When the reaction Al(acnac)2* + Hacnac(g) → Al(acnac)3* + H* (on O) (acnac = 4-iminopent-2-en-2-olate) at a top Al atom (originally bonded to 3 O) on pristine α-Al2O3(0001) (lateral cell area of 1.37 nm²) is calculated with RPBE//r2SCAN+rVV10 (remark: not checked against measurements; a state may be metastable; crowded by its periodic images), the reaction energy of the ligand's uptake is -0.73 eV.